Calculated properties

Calculations on Bi5Ru3 in P21/m, No. 11 with r2SCAN+rVV10 yield a volume of 26.2 Å³ per atom.
With r2SCAN meta-GGA, we obtain for Ir8Mn in I4/mmm, No. 139 a volume of 14.1 Å³ per atom.
With r2SCAN meta-GGA, we obtain for ZrNbMoN5 in P-1 (no spin) a volume of 13.3 Å³ per atom.
Calculations on Sc2NiO4 in P-1, No. 2 with r2SCAN+U yield a volume of 11.0 Å³ per atom.